Calculated properties

| formula | system | theory | remark | Bader charge on Mo in the ground state [e] | QTAIM charge of Mo in the presence of the core hole, including the hole's charge [e] |
|---|---|---|---|---|---|
| Mo(110) with one threefold-site O atom per two top-layer Mo atoms (2×1 periodicity) | surface Mo atom (bonded to O and 10 Mo, and to O of the adsorbate; 1.1 Å below the adsorbate-free surface's top heavy atom) beside reacted acetylacetone (enol) (split into C5H7O2 (on Mo) and H (on Mo)), adsorption density 0.89 nm⁻² | r2SCAN on r2SCAN+rVV10 geometries | other products may be lower | 0.51 | 0.06 |